First-principles data

Formula; Space group; System; Functional; Remark; Substitution energy [eV]
monoclinic La2NbO8Ta; P2; Zr-on-La substitution (site 1 of 2), site fraction 1/4; DFT (r2SCAN); -; 2.15
monoclinic Ag2In2STe3; C2; O-on-S substitution, site fraction 1/4; DFT (r2SCAN); -; -0.36
rock-salt tantalum carbide; Fm-3m; Ru-on-Ta substitution, site fraction 1/16; SevenNet-0 (machine-learned potential); -; 3.13
trigonal Pt2Se10Ta2Zr; P3m1; Sb-on-Pt substitution (site 2 of 2), site fraction 1/6; MACE-MPA-0 (machine-learned potential); doubtful: it includes the strain energy of another functional's geometry; 0.80